Task: estimate the PBEsol on r²SCAN geometries result for Ge_Nb substitutional defect in amorphous NbN (mean over sites) (remark: not checked against measurements; a learned potential made the glass; some hops differ from the host atom's; other atoms move most in some hops; some hops don't start from their lowest state; sites were chosen for an easy hop of the host's atom).
Answer: Ea(vacancy hop) − Ea(Nb self-hop), from barrier difference minus vacancy binding -0.77 eV